Computed values

When MgPtBi intermetallic in F-43m is calculated with r2SCAN+rVV10, the volumetric mass density is 10.66 g/cm³, the energy relative to the most stable decomposition products is 12 meV/atom, the cohesive energy of the solid is 4.07 eV atom⁻¹ and the total density of states (TDOS) at EF is 0.37 per eV per atom.
When PtGa intermetallic in P63/mmc is calculated with DFT (r2SCAN), the volumetric mass density is 13.03 g/cm³, the energy relative to the most stable decomposition products is -74 meV/atom, the cohesive energy of the solid is 4.95 eV atom⁻¹ and the total density of states (TDOS) at EF is 0.22 per eV per atom.
When K2P2TeO8 in P4bm is calculated with DFT (r2SCAN), the volumetric mass density is 3.19 g/cm³, the energy relative to the most stable decomposition products is 50 meV/atom and the cohesive energy of the solid is 4.67 eV atom⁻¹.
When lithium copper sulfide (Li2Cu5S5) in R3m is calculated with DFT (r2SCAN), the volumetric mass density is 4.34 g/cm³, the energy relative to the most stable decomposition products is 11 meV/atom, the cohesive energy of the solid is 3.69 eV atom⁻¹ and the total density of states (TDOS) at EF is 0.67 per eV per atom.
We ran DFT-PBEsol on Si3C4P in P-43m and found that its volumetric mass density is 3.37 g/cm³, its energy relative to the most stable decomposition products is 156 meV/atom and its total density of states (TDOS) at EF is 0.14 per eV per atom.
We ran DFT (r2SCAN) on Sb2O(SO4)2 in P41212 and found that its volumetric mass density is 3.90 g/cm³, its energy relative to the most stable decomposition products is -9 meV/atom and its cohesive energy of the solid is 4.22 eV atom⁻¹.
We ran DFT (r2SCAN) on titanium oxide (TiO2) in C2/m and found that its volumetric mass density is 3.22 g/cm³, its energy relative to the most stable decomposition products is 40 meV/atom and its cohesive energy of the solid is 6.74 eV atom⁻¹. As measured, TiO2 (phase not stated) has a cohesive energy of 435 kcal/mol. As measured, TiO2 (rutile, P42/mnm) has a density of 4.25 g/cm³ (synthetic).
When IrIn3 intermetallic in P42/mnm is calculated with r2SCAN+rVV10, the volumetric mass density is 10.05 g/cm³, the energy relative to the most stable decomposition products is 17 meV/atom, the cohesive energy of the solid is 4.13 eV atom⁻¹ and the total density of states (TDOS) at EF is 0.18 per eV per atom.
We ran r2SCAN+rVV10 on MgIn4N5 in I-4 and found that its volumetric mass density is 6.13 g/cm³, its energy relative to the most stable decomposition products is 157 meV/atom, its cohesive energy of the solid is 3.76 eV atom⁻¹ and its total density of states (TDOS) at EF is 0.43 per eV per atom.
When gadolinium scandium oxide (Gd3ScO6) in Cmc21 is calculated with DFT (r2SCAN), the volumetric mass density is 7.23 g/cm³, the energy relative to the most stable decomposition products is 58 meV/atom and the cohesive energy of the solid is 7.02 eV atom⁻¹.
We ran DFT (r2SCAN) on palladium boride (Pd2B) in Pbcn and found that its volumetric mass density is 9.74 g/cm³, its cohesive energy of the solid is 5.06 eV atom⁻¹ and its total density of states (TDOS) at EF is 0.262 per eV per atom. Experimentally, Pd2B (anti-CaCl2 type, Pnnm) has a density of 9.93 g/cm³ (calculated from lattice constants, X-ray).
We ran r2SCAN+rVV10 on Ru2Te5 in Pbcn and found that its volumetric mass density is 8.45 g/cm³, its energy relative to the most stable decomposition products is 80 meV/atom, its cohesive energy of the solid is 3.97 eV atom⁻¹ and its total density of states (TDOS) at EF is 0.48 per eV per atom.
When KGaTe2 in I4/mcm is calculated with r2SCAN+rVV10, the volumetric mass density is 4.80 g/cm³, the energy relative to the most stable decomposition products is -54 meV/atom and the cohesive energy of the solid is 3.08 eV atom⁻¹.
When lead terbium telluride (PbTb5Te5) in C2/m is calculated with r2SCAN+rVV10, the volumetric mass density is 7.75 g/cm³, the energy relative to the most stable decomposition products is -12 meV/atom and the total density of states (TDOS) at EF is 0.21 per eV per atom.
When orthorhombic perovskite LaCrO3 is calculated with r2SCAN+U, the volumetric mass density is 6.73 g/cm³ and the energy relative to the most stable decomposition products is -127 meV/atom. In the lab, it shows a density of 6.65 g/cm³ (theoretical full density).
We ran DFT (r2SCAN) on Hf2TaO2N3 in Cmcm and found that its volumetric mass density is 9.43 g/cm³, its energy relative to the most stable decomposition products is 11 meV/atom and its cohesive energy of the solid is 7.50 eV atom⁻¹.
When Sr(NH3)2Te in C2/c is calculated with r2SCAN+rVV10, the volumetric mass density is 3.07 g/cm³, the energy relative to the most stable decomposition products is 27 meV/atom and the cohesive energy of the solid is 3.48 eV atom⁻¹.
We ran DFT (r2SCAN) on CsTi3GeBi4 in P6/mmm and found that its volumetric mass density is 7.16 g/cm³, its energy relative to the most stable decomposition products is 91 meV/atom, its cohesive energy of the solid is 3.45 eV atom⁻¹ and its total density of states (TDOS) at EF is 0.44 per eV per atom.
We ran DFT (r2SCAN) on barium terbium oxide (Ba3Tb4O9) in R32 and found that its volumetric mass density is 7.15 g/cm³ and its energy relative to the most stable decomposition products is 26 meV/atom.
We ran r2SCAN+rVV10 on triclinic CaGe2O5 and found that its volumetric mass density is 4.90 g/cm³, its energy relative to the most stable decomposition products is 7 meV/atom and its cohesive energy of the solid is 5.42 eV atom⁻¹. In the lab, CaGe2O5 (phase not stated) shows a density of 4.86 g/cm³.
We ran DFT (r2SCAN) on Ti2GeN in P63/mmc and found that its volumetric mass density is 5.94 g/cm³, its energy relative to the most stable decomposition products is 23 meV/atom, its cohesive energy of the solid is 5.80 eV atom⁻¹ and its total density of states (TDOS) at EF is 0.50 per eV per atom.
We ran DFT (r2SCAN) on Li2ZnNi2TiO6 in C2/m and found that its volumetric mass density is 5.28 g/cm³, its energy relative to the most stable decomposition products is 46 meV/atom and its cohesive energy of the solid is 5.02 eV atom⁻¹.
We ran optB86b-vdW on TiIn2 in P6/mmm and found that its volumetric mass density is 7.41 g/cm³, its energy relative to the most stable decomposition products is 237 meV/atom and its total density of states (TDOS) at EF is 0.73 per eV per atom.
We ran DFT (r2SCAN) on scandium magnesium nitride (Sc2Mg4N) in P-3m1 and found that its volumetric mass density is 2.40 g/cm³, its energy relative to the most stable decomposition products is 19 meV/atom, its cohesive energy of the solid is 3.44 eV atom⁻¹ and its total density of states (TDOS) at EF is 0.58 per eV per atom.
When LiLaMg2 in P42/mmc is calculated with DFT (r2SCAN), the volumetric mass density is 3.12 g/cm³, the energy relative to the most stable decomposition products is 28 meV/atom, the cohesive energy of the solid is 2.32 eV atom⁻¹ and the total density of states (TDOS) at EF is 0.46 per eV per atom.
When IrPtP4 in Pbca is calculated with DFT (r2SCAN), the volumetric mass density is 9.19 g/cm³ and the cohesive energy of the solid is 5.19 eV atom⁻¹.
When magnesium copper phosphide (MgCuP) in F-43m is calculated with DFT (r2SCAN), the volumetric mass density is 4.05 g/cm³, the energy relative to the most stable decomposition products is 57 meV/atom and the cohesive energy of the solid is 3.45 eV atom⁻¹.
We ran r2SCAN+U on TiSiO4 in I41/amd and found that its volumetric mass density is 3.99 g/cm³ and its energy relative to the most stable decomposition products is 118 meV/atom.
When ScNi2Cu2Zn in Cmmm is calculated with DFT-PBEsol, the volumetric mass density is 7.41 g/cm³, the energy relative to the most stable decomposition products is 51 meV/atom and the total density of states (TDOS) at EF is 0.64 per eV per atom.
We ran DFT (r2SCAN) on strontium lanthanum oxide (Sr3La2O5) in I4/mmm and found that its volumetric mass density is 6.02 g/cm³, its energy relative to the most stable decomposition products is 28 meV/atom and its total density of states (TDOS) at EF is 0.15 per eV per atom.
When LuScH2O2 in P-4m2 is calculated with DFT (r2SCAN), the volumetric mass density is 6.66 g/cm³, the energy relative to the most stable decomposition products is 34 meV/atom and the cohesive energy of the solid is 5.54 eV atom⁻¹.
When Ge2SeS in P21/m is calculated with optB86b-vdW, the volumetric mass density is 4.83 g/cm³ and the energy relative to the most stable decomposition products is 9 meV/atom.